First-principles data

Formula & Symmetry & Case & Method & Result \\
\hline
CdGaAsSe & R3m & in the CdInAsSe lattice & PET-OMat-S (machine-learned potential) & softest optical mode frequency at q = 0 (negative if unstable) 49.89 cm⁻¹ \\
AgTi$_4$ & I4/mmm & strained +1.5% in shear between [100] and [001] & DFT (r2SCAN) & softest optical mode frequency at q = 0 (negative if unstable) 98.86 cm⁻¹ \\
infinite-layer barium cuprate & - & - & DFT-PBEsol & softest optical mode frequency at q = 0 (negative if unstable) 135.1 cm⁻¹ \\
Ag$_3$Al & Cmmm & - & PET-MAD-S 1.6 (machine-learned potential) & softest optical mode frequency at q = 0 (negative if unstable) 27.88 cm⁻¹ \\
Pb4Cd2Se5Te & P-3m1 & - & PET-MAD-S 1.6 (machine-learned potential) & softest optical mode frequency at q = 0 (negative if unstable) 24.35 cm⁻¹ \\
CsAcSeTe & R3m & uniaxially strained by -2.4% along [0001] & hybrid DFT (HSE06) & softest optical mode frequency at q = 0 (negative if unstable) 49.33 cm⁻¹ \\
2H-tungsten disulphide & P6$_3$/mmc & - & MACE-MPA-0+D3(BJ) (machine-learned potential) & softest optical mode frequency at q = 0 (negative if unstable) 21.86 cm⁻¹ \\
YMoN$_3$ & Ama2 & - & DFT (r2SCAN) & softest optical mode frequency at q = 0 (negative if unstable) 78.98 cm⁻¹; directionally averaged lattice thermal conductivity κ$_L$ at 300 K 5.531 W m-1 K-1; average κ$_L$ at 300 K (isotopically pure) 5.558 W m-1 K-1 \\
MgZr3 & P-6m2 & - & hybrid DFT (HSE06) & softest optical mode frequency at q = 0 (negative if unstable) 54.09 cm⁻¹ \\
GaB$_3$N$_4$ & Pm & - & PET-MAD-S 1.6 (machine-learned potential) & softest optical mode frequency at q = 0 (negative if unstable) 202.4 cm⁻¹ \\
ScCu$_2$YO$_4$ & P-3m1 & - & PET-OMat-S (machine-learned potential) & softest optical mode frequency at q = 0 (negative if unstable) 57.88 cm⁻¹ \\
wurtzite ZnO & P63mc & -1% biaxial strain in the (10-10) plane & DFT-PBEsol & softest optical mode frequency at q = 0 (negative if unstable) 86.51 cm⁻¹ \\
TiPtS2Se2 & Cm & - & PET-MAD-S 1.6+D3(BJ) (machine-learned potential) & softest optical mode frequency at q = 0 (negative if unstable) 69.62 cm⁻¹; directionally averaged lattice thermal conductivity κ$_L$ at 300 K 8.729 W m-1 K-1; average κ$_L$ at 300 K (isotopically pure) 8.830 W m-1 K-1 \\
CsHO & Cmc2$_1$ & in the FrHO lattice & DFT (r2SCAN) & softest optical mode frequency at q = 0 (negative if unstable) 43.07 cm⁻¹; one-third of the trace of the high-frequency dielectric tensor 2.646; long-wavelength refractive index n$_∞$ averaged over polarisation directions 1.627 \\
Y$_6$BiO$_{12}$ & R-3 & -3% (11-20) biaxial strain & DFT (r2SCAN) & softest optical mode frequency at q = 0 (negative if unstable) 118.7 cm⁻¹ \\
Fe$_3$Cu & P6$_3$/mmc & - & DFT-PBEsol & softest optical mode frequency at q = 0 (negative if unstable) 141.9 cm⁻¹ \\